Simulation summary

Crystal  Case  Method  Remark  ¹⁷O quadrupolar coupling constant C_Q [MHz]
low-density amorphous InGaZnO$_{4}$ (5.24 g/cm³)  O atom (bonded to 2 Ga and 1 Zn; 3.62 Å from the defect) at an O vacancy holding one H (charge +1; as H on metal; the missing O was bonded to 1 Ga and 2 Zn; nearest metals Ga at 1.9 Å, Zn at 2.1 Å, Zn at 2.2 Å, Zn at 3.0 Å and Ga at 3.0 Å)  LAK on r2SCAN geometries  such values missed their lab check; a learned potential made the glass; includes a lasting rearrangement of the glass  -3.89